According to HSE06, Cu1 Mo5 (No. 12) (remark: doubtful: it includes the strain energy of another functional's geometry) has an E_form of 0.39 eV per atom.
At the PBEsol level, Al5 Co2 Ni1 Pt2 (No. 38) (+2.4% uniaxial strain along [010]) shows a longest Pt bond length in the first coordination shell of 3.146 Å and a ⟨ε⊥⟩ of -0.987 %.
At the mBEEF level, Ba3NdZn4 (P4/mmm) shows a magnetic moment per atom of 0.53 μB/atom.
According to MACE-MPA-0 (machine-learned potential), Hg2 Mg2 Sr1 (No. 139) (+1.6% biaxial strain in the (100) plane) has a strain energy Es of 0.557 meV atom⁻¹ and a mean biaxial stress (tension positive) of 0.186 GPa.
Measurements on O2 Ti1 (rutile, P42/mnm) find a shear modulus of 109.48 GPa (single crystal, 298 K, Hill average from single-crystal constants, Brillouin scattering), a Young's modulus of 283 GPa (ceramic), a Poisson's ratio of 0.29 (isotropic polycrystalline average), a longitudinal speed of sound of 9.21 km/s (isotropic polycrystalline average) and a transverse speed of sound of 5.4 km/s (single crystal). At the LDA level, O2 Ti1 (No. 227) shows a shear modulus (VRH average) of 17.04 GPa, an E_Hill of 48.40 GPa, a νH of 0.420, a polycrystalline longitudinal sound velocity of 8.149 km s⁻¹ and a polycrystalline transverse sound velocity of 3.027 km s⁻¹.
According to SevenNet-l3i5 (machine-learned potential), Cu7 Ni5 (No. 65) has an E_form of 0.00 eV per atom.
At the PBEsol+U level, Ce2 Ir3 Pd1 Si4 (No. 115) shows a DOS near EF (about ±0.2 eV) of 1.044 states/eV per atom, a spin polarization near EF of 12.93 % and a maximum local spin moment of 0.302 Bohr magnetons.
According to PBEsol, Co1 O6 Pb1 Ru1 (No. 149) (-2.25% uniaxial strain along [0001]) has a DOS near EF (about ±0.2 eV) of 0.430 states/eV per atom, a spin polarization near EF of 35.95 %, a maximum local spin moment of 0.617 Bohr magnetons, a strain energy Es of 1.605 meV atom⁻¹ and an applied uniaxial stress (σ > 0 for tension) of -1.502 GPa.